formula  space group  functional  remark  top optical phonon [cm⁻¹]
trigonal PtS4Se2Sn2  P3m1  PET-OMat-S+D3(BJ) (machine-learned potential)  without LO-TO splitting  337
orthorhombic HgTi  Pmma  MACE-MPA-0 (machine-learned potential)  without LO-TO splitting  183